First-principles data

crystal, symmetry, case, experiment, functional, remark, result
TiO2, -, "film with its surfaces parallel to the (100) planes, about 12 Å thick", -, HSEsol, -, theoretical VBM–CBM gap 3.15 eV
In2GaS4, P3m1, -, -, r²SCAN+D3(BJ), -, length of lattice vector a 3.904 Å; unit-cell parameter c 12.63 Å
LaYV2O8, I-4m2, "(100) facet, 10.9 Å film", -, GGA-PBE, -, ionisation energy 7.04 eV
HfZrTiSe6, R3, -, -, MACE-MPA-0 (machine-learned potential), doubtful: it includes the strain energy of another functional's geometry, ΔE_f -1.23 eV/atom
CoMg4O5, Immm, -, -, GGA-PBE, -, highest spin moment of any atom 2.565 μB
Cu2InGaO4, P-6m2, "nitrogen substituting for oxygen (N_O) (site 4 of 4), 1 in 24", -, r²SCAN, -, total spin moment m_s of the cell 1 μB; highest spin moment of any atom 0.180 μB
TaNb2P3, P-6m2, "vanadium substituting for niobium, 1 in 8", -, r²SCAN, -, "near-Fermi-level density of states (DOS, window half-width ≈ 0.4 eV) 0.250 states/eV per atom"
CoNiSi4, R-3m, "neutral Co vacancy, 24-atom cell", -, GGA-PBE, -, "avg. 1NN radial relaxation around the defect (+ outward, − inward) -0.051 Å; maximum host-atom displacement Δr_max 0.140 Å"
Ti2CN, Pmmn, -, -, r²SCAN, -, "near-Fermi-level density of states (DOS, window half-width ≈ 0.2 eV) 0.276 states/eV per atom"
Li2IrGa, F-43m, "(110) facet, 8.4 Å film", -, GGA-PBEsol, -, electron work function 3.67 eV
NaAg4Cl5, P-1, -, -, GGA-PBE, -, length of lattice vector a 4.003 Å; unit cell dimension b 6.865 Å; unit-cell parameter c 8.876 Å; D_calc 4.719 g/cm³; mean distance to the closest neighbouring atom 2.797 Å; mean separation ⟨d⟩ between sodium and its 6 closest neighbors 2.839 Å
VReSe2S2, -, 2D sheet, -, MS2, doubtful: it includes the strain energy of another functional's geometry, mixing energy relative to isostructural VReS4 and VReSe4 sheets -0.329 meV atom⁻¹
Sb3GaSe4Te2, -, "neutral Sb vacancy (site 1 of 3) in a sheet, 20-atom cell", -, r²SCAN, doubtful, electron work function 5.36 eV
BiSb3Te6, Pm, -, "Bi0.5Sb1.5Te3 (alloy, R-3m): bulk modulus 43.7 GPa (initial sample before powdering, 4 mass% excess Te, ultrasonic)", PET-MAD-S 1.6+D3(BJ) (machine-learned potential), -, bulk modulus B 28 GPa
InGa2N3, P63mc, "neutral In vacancy, 36-atom cell", -, PBE+D3, "doubtful: the step to a band edge, which was taken from another method's bands, may not hold here", theoretical HOMO-LUMO gap 0.000 eV
Sb2S3, Pnma, "sheet, 2 layers", bulk Sb2S3 (Pnma): band gap 1.7 eV (0 K), PBE0@PBE, -, theoretical VBM–CBM gap 2.42 eV
CsK3, P4/mmm, "(110) surface, 15.1 Å film", -, GGA-PBEsol, -, surface energy per unit area 0.10 J m⁻²
ordered In0.75Ga0.25Te, I-42m, "(100) facet, 8.2 Å film", -, GGA-PBE, -, electron affinity (EA) 4.28 eV
TaSi2, -, "film with its surfaces parallel to the (001) planes, about 9 Å thick, with Nb for the outermost Ta", -, GGA-PBE, -, mean distance to the closest neighbouring atom 2.569 Å; geometric thickness (center to center of the outermost atoms) 6.648 Å; nearest-neighbor distance between a substituted site and the rest of the film 2.544 Å
moissanite-6H (SiC), -, "nitrogen substituting for carbon (N_C) (site 2 of 3), 16.7% N", -, GGA-PBEsol, -, length of lattice vector a 3.082 Å; unit-cell parameter c 14.94 Å; average of the 4 shortest interatomic distances from the doping site 1.874 Å; atomic volume change ΔΩ/Ω_0 -1.478 %
CdHgSTe, R3m, "(11-20) surface, 6.6 Å film", -, DFT-LDA, doubtful: it includes the strain energy of another functional's geometry, surface energy per unit area 0.37 J m⁻²
CuInP2Se6, P-31c, "2D sheet, 2 layers", -, SevenNet-l3i5+D3(BJ) (machine-learned potential), -, cleavage energy E_cl 0.32 J m⁻²
TaWS3Se, P3m1, -, -, PBE+D3(BJ), -, "near-Fermi-level density of states (DOS, window half-width ≈ 0.4 eV) 0.350 states/eV per atom"
MnFe2Co, P4mm, -, -, MACE-MPA-0 (machine-learned potential), without LO-TO splitting, maximum zone-center phonon frequency (no LO-TO splitting) 230 cm⁻¹
ordered AlAs0.5P0.5, P-4m2, -, -, DFT-LDA, -, D_calc 3.131 g/cm³; mean distance to the closest neighbouring atom 2.384 Å; mean separation ⟨d⟩ between phosphorus and its 4 closest neighbors 2.370 Å; mean separation ⟨d⟩ between arsenic and its 4 closest neighbors 2.424 Å
SnSi2Ge3, P3m1, "aluminum substituting for tin (Al_Sn), 1 in 4", -, optB88-vdW, doubtful: it includes the strain energy of another functional's geometry, ΔE_sub -0.27 eV
SnPbPCl, P2/m, -, -, GGA-PBEsol, -, maximum phonon frequency at Γ (simulation cell) 255.8 cm⁻¹
ScInGe2Sb2Te8, R3m, -, -, DFT-LDA, -, "near-Fermi-level density of states (DOS, window half-width ≈ 0.4 eV) 0.243 states/eV per atom"
AuCu3-type ScIn3, Pm-3m, "(111) surface, 12.9 Å film", -, DFT-LDA, -, "near-Fermi-level density of states (DOS, window half-width ≈ 0.2 eV) 0.567 states/eV per atom"
PtSn4, Ccce, "(110) facet, 8.3 Å film", -, PW91, -, "near-Fermi-level density of states (DOS, window half-width ≈ 0.2 eV) 0.453 states/eV per atom"
TaMoN2, P-3m1, "(10-10) surface, 4.9 Å film", -, GGA-PBE, doubtful: it includes the strain energy of another functional's geometry, surface energy per unit area 1.91 J m⁻²
Ti3Ta3Al2C4, P-3m1, -, -, GGA-PBE, -, "near-Fermi-level density of states (DOS, window half-width ≈ 0.4 eV) 0.309 states/eV per atom"